Compound; Symmetry; Method; Formation energy [eV per atom]; observed
orthorhombic I2 Sn1; Pmmn; rev-vdW-DF2; -0.49; I2 Sn1 (C2/m): formation enthalpy = -143.5 kJ/mol (298 K)
orthorhombic Cl1 I1 S2 Sb2; Pmc2_1; HSE06+D3; -0.49; -
tetragonal Co1 Si1 Th1; I4_1md; r²SCAN; -0.61; -
tetragonal AgTaO3; -; HSE; -2.09; -
tetragonal Br4 Cd1 Rb2; I4/mmm; r2SCAN+rVV10; -1.59; -
tetragonal Ag1 Pb2 Y1; P4/mmm; r²SCAN; -0.35; -
rhombohedral B1 O3 Y1; R-3c; r2SCAN+rVV10; -3.39; -
Mg2NF; I41/amd; r2SCAN+D3; -2.07; -
tetragonal Be1 Co1 Nb4; P4/mcc; r²SCAN; -0.07; -
tetragonal Bi1 K1 Mn1; P4/nmm; r2SCAN+rVV10; -0.40; -
orthorhombic La2 S5 Sn1; Pbam; r²SCAN; -1.78; -
tetragonal Cu1 Ga3 Y1; I4mm; GGA-PBEsol; -0.53; -
orthorhombic B1 Co1 Re1; Pnma; GGA-PBEsol; -0.34; -
LiPd; P-6m2; r²SCAN; -0.41; -
Pt3Ga2Al3Si; Imm2; GGA-PBEsol; -0.73; -
trigonal Be2 Si2 Y1; P-3m1; r²SCAN; -0.20; -